| formula | space group | system | functional | remark | result |
|---|---|---|---|---|---|
| rhombohedral TiNi4 | R-3m | - | PET-OMat-S (machine-learned potential) | - | GH 50.83 GPa; Young's modulus E in the Hill approximation 138.4 GPa; single-crystal elastic constant C11 250.2 GPa; single-crystal elastic constant C12 124.4 GPa; single-crystal elastic constant C13 105.8 GPa; single-crystal elastic constant C33 335.6 GPa |
| orthorhombic BaLaCuS3 | Cmcm | - | DFT (r2SCAN) | - | E_f -2.00 eV atom⁻¹ |
| rhombohedral La2Te2S | R-3m | +1.5% isotropic strain within the (0001) plane | MACE-MPA-0+D3(BJ) (machine-learned potential) | - | V/N 35.0 Å³/atom |
| Pb2Sn2STe3 | Pmmm | - | AM05 | - | V/N 30.8 Å³/atom |
| monoclinic MnFePt3Ni3 | C2/m | - | hybrid DFT (HSE06) | - | polycrystalline longitudinal sound velocity 4.359 km s⁻¹; isotropic aggregate VS 2.201 km s⁻¹; Debye temperature from elastic constants 307.7 K |
| orthorhombic Ru6In5P | Immm | - | HISS | - | average DOS within approximately ±0.4 eV of the Fermi level 0.346 states/eV per atom |
| tetragonal carbon dioxide | P42/mnm | P41212 before optimization | MACE-MPA-0 (machine-learned potential) | doubtful: it includes the strain energy of another functional's geometry | E_f -1.50 eV atom⁻¹ |
| tetragonal Pd6TlSb | P4/mmm | - | PET-OMAD-S (machine-learned potential) | - | lowest optical-branch frequency at the BZ center (negative for an imaginary mode) 71.51 cm⁻¹ |